DFT results

1. gas-phase dissociative ionization e⁻ + SnCp → Sn + Cp⁺ + 2 e⁻: B2GP-PLYP-D3(BJ)//ωB97X-D3(BJ) (remark: not checked against measurements; an atom's spin-orbit lowering may be too small) thermodynamic energy threshold E_thr at 0 K 10.71 eV
2. monoclinic Hf₀.₅Zr₀.₅O₂ of space group P21/c doped with La (6.25% of cation sites) and Ti (3.12% of cation sites), compensated by vacancies on 1.56% of O sites, σ = 0, single SQS configuration, Zr₁₅Hf₁₄La₂TiO₆₃: r2SCAN+rVV10 average Born effective charge of La 4.31 e, average Born effective charge of Hf 5.16 e, average Born effective charge of Zr 5.26 e, average Born effective charge of Ti 4.74 e, average Born effective charge of O -2.61 e
3. Ge(111):H (1 H per top Ge), etch step (*Ge)3GeH + HF(g) + NH3(g) → (*Ge)3GeF + H2(g) + NH3(g) (HF replacing H, with NH3 as the proton's relay), simulation cell of 1.25 nm²: r2SCAN+rVV10 ZPE correction to the activation energy from the adsorbed state -0.07 eV, zero-point energy correction to the TS energy with respect to the isolated reactants 0.08 eV, E_coads(with ZPE) − E_coads(without ZPE) for both molecules before reaction 0.15 eV, ΔZPE of reaction (isolated reactants to isolated products) -0.12 eV
4. Zn and Ta co-doped wurtzite GaN (4.17% and 2.08% of cation sites, respectively), σ = 0, single SQS configuration, Ga₄₅Zn₂TaN₄₈: r2SCAN+rVV10 (remark: not checked against measurements) lattice parameter a 3.187 Å, c lattice parameter 5.183 Å